Q: What does rMS-RPBEl give for tetragonal ordered Zr0.5Ti0.5Fe in P4/mmm, No. 123?
A: The E_form is -0.29 eV/atom.

Task: estimate the r2SCAN+rVV10 result for rhombohedral Sb2Se2Te in R-3m, No. 166.
Answer: E_form -0.19 eV/atom

Task: estimate the PET-OMat-S+D3(BJ) (machine-learned potential) result for triclinic Hg2PI2 in P-1, No. 2.
Answer: E_form -0.31 eV/atom

Task: estimate the mBEEF result for tetragonal Ti2VAu in P4/mmm, No. 123.
Answer: E_form -0.33 eV/atom

Task: estimate the DFT-PBEsol result for orthorhombic BaCu4P2 in Cmmm, No. 65.
Answer: E_form -0.45 eV/atom

Task: estimate the GAM result for full-Heusler Ba2AuSb.
Answer: E_form -0.70 eV/atom

Q: What does RPA@r2SCAN give for orthorhombic WCoPt in Imm2, No. 44?
A: The E_form is -0.11 eV/atom.

Q: What does DFT-HSE06 give for tetragonal MgCuZn2 in I4/mmm, No. 139?
A: The E_form is -0.06 eV/atom.

Q: What does SCAN give for CuCd2GaTe4 in I-4 (remark: doubtful: it includes the strain energy of another functional's geometry)?
A: The E_form is -0.37 eV/atom.

Task: estimate the DFT-PBEsol result for rhombohedral ordered Ge0.75Sn0.25 in R-3m, No. 166.
Answer: E_form 0.04 eV/atom

Task: estimate the DFT-PBEsol result for full-Heusler TaFe2Ga.
Answer: E_form -0.38 eV/atom

Task: estimate the MACE-MPA-0 (machine-learned potential) result for orthorhombic BaIrRh in Imma, No. 74.
Answer: E_form -0.06 eV/atom

Q: What does DFT-PBEsol give for Y3CuZn2 in P4/mmm?
A: The E_form is -0.31 eV/atom.

Q: What does DFT-r2SCAN give for T′-phase La2CuO4?
A: The E_form is -2.87 eV/atom.

Task: estimate the DFT-HSE06 result for HgCd3Se4 in P-43m.
Answer: E_form -0.65 eV/atom

Q: What does DFT-HSE06 give for orthorhombic Ca2AgAu5Ga4 in Immm, No. 71?
A: The E_form is -0.45 eV/atom.